Computed values

[r2SCAN on r2SCAN+rVV10 geometries] Ir(111) surface with a 1/4 ML (2×2) oxygen overlayer in fcc hollow sites, surface Ir atom (bonded to H and 9 Ir, and to B of the adsorbate; 1.1 Å below the adsorbate-free surface's top heavy atom; one of 2 alike) beside reacted BH3 (split into B (on Ir and O), 2 × H (on Ir) and OH (with O from the slab, with no bond to the surface)), adsorbed at a surface density of 0.98 × 10¹⁴ per cm² (remark: other products may be lower): Q_Bader of Ir (ground state) = -0.17 e, Bader charge of Ir with the core hole (hole charge included) = -0.33 e, spread of initial-state Ir 4f7/2 binding-energy shifts over like sites (maximum minus minimum) = 0.20 eV